Calculated properties

compound  case  method  remark  ΔE_strain relative to the unstrained structure [meV per formula unit]  average in-plane normal stress (positive in tension) [GPa]
rutile cell of 8 TiO2 formula units in which tin replaces 1 of the titanium atoms  epitaxial (110) film, -2% in-plane biaxial strain, C2/m symmetry  r2SCAN+rVV10  not checked against measurements  44.1  -12.0